DFT results

compound	system	method	remark	core-level N 1s binding-energy shift (relative to N bonded to 2 C and Si in gaseous SiH2(NEt2)2) [eV]
SiO$_2$(101) (α-cristobalite, single SiOH: 4.9 nm⁻²)	N atom (in a molecule with no bond to the surface; bonded to 2 C and Si; accepting an H bond from O; one of 2 alike) of intact adsorbed SiH2(NEt2)2, 0.61 nm⁻² coverage	HSE06 ΔSCF on r2SCAN+rVV10 geometries	not checked against measurements	0.69